Within HSE06+D3(BJ), the Si_Ga defect (next to 1 Ga and 3 Se) in In2Ga2Se3Te [P1] (1/8 substitution) is found to have a computed largest gap near EF of 1.000 eV and a computed energy of the lowest unoccupied state relative to the highest occupied state of 0.000 eV.